Simulation summary

Bi₂VSbO₈ (P1̄, triclinic) by r²SCAN (remark: doubtful: it includes the strain energy of another functional's geometry) → mixing energy relative to BiSbO₄ and BiVO₄ in the C2/c structure 10.24 meV atom⁻¹
Na₄B₂O₅ (C2/c, monoclinic) by PBE0@PBE → computed energy band gap 6.17 eV
rock-salt RbF, (001) surface plane, 14.4 Å thin film by GGA-PBE → γ_surf 0.15 J m-2
GaAl₄As₅ (Cm, monoclinic) by r2SCAN+D4 → m_h* (harmonic average over directions) 0.241 m_e
rock-salt TiN (Fm-3m), (001) surface, 14.9 Å film by GGA-PBE → density of electronic states g(E) within roughly 0.2 eV on either side of the Fermi level 0.467 states/eV per atom
Bi₂O₂Te, (101)-oriented slab, ~8 Å thick, indexed on the ordered crystal's axes, outermost Bi replaced by As by GGA-PBEsol → mean nearest-neighbour distance 2.191 angstrom, vertical height h between the lowest and highest atoms 5.375 angstrom, shortest interatomic distance between a substituted site and the remainder of the film 1.821 angstrom
vacancy-ordered double perovskite Cs₂SnI₆, (111) surface plane, 7.0 Å thin film by r²SCAN → conduction band minimum below the vacuum level 5.11 eV
ZrTiGe₂Si₂ (C2, monoclinic), (100) surface plane, 6.6 Å thin film by r²SCAN → density of electronic states g(E) within roughly 0.2 eV on either side of the Fermi level 0.511 states/eV per atom
HfZrBr₈ (P2, monoclinic) by PBE+D3(BJ) (remark: doubtful) → m_h* (harmonic average over directions) 1.311 m_e
Zn₂GeSiN₄ (Pc, monoclinic), neutral N vacancy defect (site 2 of 4), calculated in a cell of 32 atoms by GGA-PBE → mean radial shift ⟨Δr⟩ of the defect's first neighbours (negative if inward) -0.038 angstrom, largest host-atom relaxation distance 0.168 angstrom
MgZn₃O₄ (Cm, monoclinic), (010) surface plane, 8.1 Å thin film by GGA-PBEsol → IP 5.90 eV
Cs2SrV4O12 (P4/mmm) by LAK → computed max. energy gap near E_F 2.982 eV, computed ε(lowest unoccupied) − ε(highest occupied) 2.982 eV